Crystal	Symmetry	Method	Computed least direct gap with spin-orbit coupling [eV]
K$_{3}$Tl$_{3}$CdI$_{8}$	R$\bar{3}$m, #166	r²SCAN+rVV10	2.78
Cs$_{2}$ZrIBr$_{5}$	I4mm, #107	r²SCAN+rVV10	2.31
CdSnGeO5	C2/c	r2SCAN	2.39
TlAgSnBr$_{6}$	P$\bar{3}$1c, #163	r²SCAN+rVV10	1.25
BiAlO$_{3}$	C2/c, #15	r2SCAN	2.49
NaCa$_{2}$ReN$_{4}$	Pmn2$_{1}$, #31	r2SCAN	3.12
K$_{4}$CuAuSb$_{2}$	C2/m, #12	r²SCAN+rVV10	1.33
Cs$_{3}$SbS$_{3}$	P2$_{1}$3, #198	r²SCAN+rVV10	2.96
GeIrSe	P21/c	r2SCAN	1.16
Tl$_{2}$AgScF$_{6}$	Fm$\bar{3}$m, #225	r2SCAN	2.75
GeSbCl	P2/m, #10	r²SCAN+rVV10	0.93
Al(TeO$_{3}$)F	P2$_{1}$/c, #14	r2SCAN	4.51